Simulation summary

We ran ωB97M-V/SMD//B3LYP-D4 on the intermediate in the aqueous oxidation of the Si-Si bond of SiF3-SiH2BH3⁻ (a cluster model of boron-doped silicon) by peracetic acid (3 further explicit waters, etchant at 1 mol/L, multistep oxidation; at this point: adduct) and found that its Si-Si Wiberg bond order (bond to the leaving group) is 0.88, its intrinsic atomic orbital charge on the central Si is 1.61 e, its intrinsic atomic orbital charge on the leaving Si is 0.24 e and its Si-O Wiberg bond order (new bond) is 0.48.

We ran ωB97M-V/SMD//B3LYP-D4 on the second transition state in the aqueous oxidation of the Si-Si bond of Si(OH)3-Si(SiH3)(GeH3)2 (a cluster model of SiGe) by peracetic acid (3 further explicit waters, etchant at 1 mol/L, multistep oxidation; at this point: H transfer) and found that its Si-Si Wiberg bond order (bond to the leaving group) is 0.81, its intrinsic atomic orbital charge on the central Si is 1.54 e and its intrinsic atomic orbital charge on the leaving Si is -0.16 e.